Simulation summary

orthorhombic VBaTe3 (Cmc2_1) was studied in r²SCAN+rVV10, where its N_5d(E_F) of Ba in states/(eV·Ba atom) equals 0.075, its N_3d(E_F) of V in states/(eV·V atom) equals 0.51, its N_5s(E_F) of Te in states/(eV·Te atom) equals 0.006 and its N_5p(E_F) of Te in states/(eV·Te atom) equals 0.30.
orthorhombic TcF6 (Pnma) was studied in r²SCAN+rVV10, where its zz component of the Tc electric-field-gradient tensor in its principal axis system equals 18.2 ×10²¹ V/m², its EFG asymmetry parameter η at the Tc site equals 0.25, its magnitude of the Tc quadrupole coupling constant equals 56.7 MHz and its highest zero-field quadrupole resonance frequency of the Tc nuclei equals 9.41 MHz.
langasite-type TaFe3Sr3Si2O14 was studied in r²SCAN+U, where its ratio of bulk to shear moduli (K/G) equals 2.63, its v_l equals 5.56 km/s, its shear wave velocity equals 2.80 km/s, its Debye velocity equals 3.14 km/s, its θ_Debye equals 393 K and its minimum lattice thermal conductivity equals 1.1 W/m-K.
trigonal PaNiBiO6 (P312) was studied in r²SCAN+U shifted to the HSE06 gap, where its photon energy hν at the 1 per micron onset of direct absorption equals 3.19 eV, its theoretical blueshift of the absorption onset from the bandgap equals 0.33 eV, its photon energy hν at the 10 per micron onset of direct absorption equals 4.21 eV, its absorption coefficient at 589 nm from direct transitions equals 0.00 per μm and its ideal solar cell efficiency for a 0.5 μm thick absorber with direct absorption only equals 2.8 %.
cubic V2Sc2O7 (Fd-3m) was studied in r²SCAN+U, where its Sc 3d orbital occupancy per atom equals 1.1, its centre of gravity of the occupied Sc 3d states with respect to the top of the valence band equals -4.11 eV, its V 3d orbital occupancy per atom equals 2.9, its centre of gravity of the occupied V 3d states with respect to the top of the valence band equals -3.58 eV, its O 2p orbital occupancy per atom equals 4.9 and its centre of gravity of the occupied O 2p states with respect to the top of the valence band equals -3.72 eV.
Within DFT-r2SCAN, hexagonal ZnSc3 (P6_3/mmc) is found to have a N_3d(E_F) of Sc in states/(eV·Sc atom) of 0.87 and a N_3d(E_F) of Zn in states/(eV·Zn atom) of 0.017.
orthorhombic TiCoK2S4 (Fddd) was studied in r²SCAN+rVV10 shifted to the HSE06 gap, where its refractive index n_a at 589 nm equals 2.52, its n_b(589 nm) equals 2.12 and its real part of the refractive index for E ∥ c at 589 nm equals 2.06.
Within DFT-r2SCAN, tetragonal GaRh5Sc4 (P4/mmm) is found to have a hyperbolic spectral bandwidth Δ(ħω) of 0.00 eV and a mean interband ε″ (800–2500 nm) of 49.
Within DFT-r2SCAN, Y10Ge3As3 (P-62m) is found to have an intensity reflection coefficient at 450 nm of 41 %, an intensity reflection coefficient at 550 nm of 42 %, an intensity reflection coefficient at 633 nm of 45 % and an intensity reflection coefficient at 650 nm of 46 %.
tetragonal Pd4Mo (I4/m) was studied in DFT-r2SCAN, where its bulk modulus K equals 219 GPa.
Ti5Pt2C3 (R-3m) was studied in DFT-r2SCAN, where its optical dielectric constant (real part, 633 nm) equals 4.5 and its Im(ε) at 633 nm equals 22.
Within DFT-r2SCAN, tetragonal Sn3Ru4Hf (I4/mmm) is found to have an imaginary part of the dielectric constant due to interband transitions at 3 eV of 16 and an imaginary part of the dielectric constant due to interband transitions at 5 eV of 15.
cubic PtTi6Sb (Pm-3) was studied in DFT-r2SCAN, where its Ti 3d orbital occupancy per atom equals 3.0, its E_F-referenced center of mass of the occupied Ti 3d partial DOS equals -1.27 eV, its Pt 5d orbital occupancy per atom equals 8.8, its E_F-referenced center of mass of the occupied Pt 5d partial DOS equals -3.94 eV, its Sb 5s orbital occupancy per atom equals 1.5 and its E_F-referenced center of mass of the occupied Sb 5s partial DOS equals -10.75 eV.
cubic InZnAuPd (F-43m) was studied in DFT-r2SCAN, where its In 5s orbital occupancy per atom equals 1.3, its E_F-referenced center of mass of the occupied In 5s partial DOS equals -6.73 eV, its In 5p orbital occupancy per atom equals 2.7 and its E_F-referenced center of mass of the occupied In 5p partial DOS equals -3.91 eV.
Within DFT-r2SCAN, Au2PdIn (F-43m) is found to have a formation energy from the elements of -0.28 eV atom⁻¹.
Within DFT-r2SCAN, monoclinic Rh2CoRb3Se6 (C2/m) is found to have a zz component of the Co electric-field-gradient tensor in its principal axis system of 0.23 ×10²¹ V/m², an EFG asymmetry parameter η at the Co site of 0.34, a magnitude of the Co quadrupole coupling constant of 2.34 MHz, a highest zero-field quadrupole resonance frequency of the Co nuclei of 0.496 MHz, a zz component of the Rh electric-field-gradient tensor in its principal axis system of 1.30 ×10²¹ V/m² and an EFG asymmetry parameter η at the Rh site of 0.05.
Within DFT-r2SCAN, rhombohedral Zn2Mg2RbP3 (R-3m) is found to have a Rb 4p orbital occupancy per atom of 6.0, a centre of gravity of the occupied Rb 4p states with respect to the top of the valence band of -11.46 eV, a Zn 3d orbital occupancy per atom of 10, a centre of gravity of the occupied Zn 3d states with respect to the top of the valence band of -7.28 eV, a P 3p orbital occupancy per atom of 4.8 and a centre of gravity of the occupied P 3p states with respect to the top of the valence band of -2.07 eV.
Within r²SCAN+rVV10 shifted to the HSE06 gap, monoclinic AgTl3S2 (C2/m) is found to have a static refractive index n(0) of 3.16, an ε_inf of 10.0, a refractive index at 589 nm of 3.96, a birefringence in the long-wavelength limit of 0.241, a birefringence Δn at 589 nm of 0.696 and a photon energy hν at the 1 per micron onset of direct absorption of 1.67 eV.
monoclinic Ni5Sr2Si4 (C2/m) was studied in DFT-r2SCAN, where its bulk modulus K equals 74 GPa.
Within r²SCAN+rVV10, PrNdO2Br2 (P4mm) is found to have a minimum Nd–O interatomic distance of 2.35 Å, a minimum Pr–O interatomic distance of 2.37 Å, a minimum Nd–Br interatomic distance of 3.25 Å and a minimum Pr–Br interatomic distance of 3.25 Å.
Within DFT-r2SCAN, rhombohedral CuY8Se4S3 (R-3m) is found to have a CIELAB lightness L* of 69, a colour parameter a* of 7, a CIE b* of 23 and a C*_ab of 24.
hexagonal In12Pt7Ba2 (P-6) was studied in DFT-r2SCAN, where its density of states at the Fermi level with spin-orbit coupling equals 0.36 per eV per atom.
Within DFT-r2SCAN, orthorhombic In5Rh2Ba (Immm) is found to have an average Ba Bader charge of 1.26 e, an average Rh Bader charge of -1.03 e and an average In Bader charge of 0.16 e.
Within DFT-r2SCAN, cubic SnMg23Y6 (Fm-3m) is found to have an imaginary part of the dielectric constant due to interband transitions at 0.5 eV of 116, an imaginary part of the dielectric constant due to interband transitions at 0.75 eV of 75, an imaginary part of the dielectric constant due to interband transitions at 1 eV of 52, an imaginary part of the dielectric constant due to interband transitions at 1.25 eV of 38, an imaginary part of the dielectric constant due to interband transitions at 1.5 eV of 19 and an imaginary part of the dielectric constant due to interband transitions at 2 eV of 22.
trigonal ZnY6Ge2S14 (P3) was studied in DFT-r2SCAN, where its C11 equals 116 GPa, its C12 equals 43.5 GPa, its C13 equals 54.8 GPa, its C33 equals 63.5 GPa, its C44 equals 42.1 GPa and its C14 equals 4.0 GPa.
orthorhombic BiLa4As3 (Pmmm) was studied in r²SCAN+rVV10, where its bulk modulus K equals 66 GPa.
Rb3Ac2PuSe6 (C2/m) was studied in r²SCAN+rVV10, where its Bader volume averaged over Rb sites equals 29.4 Å3, its Bader volume averaged over Ac sites equals 26.1 Å3, its Bader volume averaged over Pu sites equals 22.4 Å3 and its Bader volume averaged over Se sites equals 41.9 Å3.
monoclinic CeCsS2Cl (P2_1/m) was studied in r²SCAN + SOC, where its energy separation of the spin-split valence bands equals 0.00 meV, its valence-band spin-splitting coefficient α equals 0.00 eV Å, its conduction band spin-splitting energy equals 0.00 meV and its linear spin-splitting coefficient of the conduction band equals 0.00 eV Å.
Within r²SCAN+rVV10, rhombohedral NpRbTeSe (R3m) is found to have a centre of gravity of the occupied Te 5s states with respect to the top of the valence band of -10.59 eV, a Te 5p orbital occupancy per atom of 4.7, a centre of gravity of the occupied Te 5p states with respect to the top of the valence band of -2.21 eV, a Se 4p orbital occupancy per atom of 4.8 and a centre of gravity of the occupied Se 4p states with respect to the top of the valence band of -2.95 eV.
Within r²SCAN+rVV10 shifted to the HSE06 gap, trigonal LuTmCs2S4 (P-3m1) (remark: 4f levels left out) is found to have a photon energy hν at the 1 per micron onset of direct absorption of 3.87 eV, a theoretical blueshift of the absorption onset from the bandgap of 0.83 eV, a photon energy hν at the 10 per micron onset of direct absorption of 4.01 eV, an absorption coefficient at 589 nm from direct transitions of 0.00 per μm and an ideal solar cell efficiency for a 0.5 μm thick absorber with direct absorption only of 0.1 %.
Within DFT-r2SCAN, AlS (Imm2) is found to have a formation energy from the elements of -0.96 eV atom⁻¹.
Within DFT-r2SCAN, La2Ir4Sb3As (P-4m2) is found to have a magnitude of the As quadrupole coupling constant of 43.1 MHz and a highest zero-field quadrupole resonance frequency of the As nuclei of 21.6 MHz.